Calculated properties

Crystal	Symmetry	Functional	Result
Zr3Br2Cl4	P3m1	r2SCAN+rVV10 shifted to the HSE06 gap	n∞ 2.88; electronic dielectric constant 8.32; refractive index at a wavelength of 589 nm 4.39; Δn(λ → ∞) 0.984; birefringence (λ = 589 nm) 2.686; direct absorption onset at α = 1 μm⁻¹ 1.91 eV
La6CoI10	P-1	r2SCAN+rVV10	hull distance 15 meV/atom; cohesive energy (E_coh) 4.11 eV per atom; ρ_calc 5.15 g/cm3
Sc6Ru5Sn	Immm	r2SCAN	ωp 3.75 eV; rms band velocity at the Fermi level 5.46 ×10⁵ m/s; interconnect figure of merit ρλ 20.2 ×10⁻¹⁶ Ω m²; ωp,min 2.77 eV; ħω_p (max) 5.00 eV; resistivity–mean free path product along the best axis 12.2 ×10⁻¹⁶ Ω m²
C16H15N3O2	Cc	r2SCAN+rVV10 shifted to the HSE06 gap	n∞ 1.86; electronic dielectric constant 3.44; refractive index at a wavelength of 589 nm 1.92; Δn(λ → ∞) 0.514; birefringence (λ = 589 nm) 0.606; Abbe's number 16
Cs2PtBrCl5	I4mm	r2SCAN+rVV10	splitting of the top two valence bands 0.00 eV
VMoGaC	P-3m1	r2SCAN	EFG Vzz (V) 1.01 ×10²¹ V/m²; asymmetry parameter of the electric field gradient at V 0.00; magnitude of e²qQ/h at the V site 1.27 MHz; maximum vanadium nuclear quadrupole resonance (NQR) frequency 0.271 MHz; EFG Vzz (Mo) 2.48 ×10²¹ V/m²; asymmetry parameter of the electric field gradient at Mo 0.00
CoAgZn6	P4/mmm	r2SCAN	Co 3d PDOS at EF (states/eV/Co atom) 0.43; Ag 4d PDOS at EF (states/eV/Ag atom) 0.020; Zn 3d PDOS at EF (states/eV/Zn atom) 0.004
Sr3InO	P63/mmc	r2SCAN+rVV10	mean net atomic charge of Sr from Bader analysis 1.30 e; mean net atomic charge of In from Bader analysis -2.37 e; mean net atomic charge of O from Bader analysis -1.54 e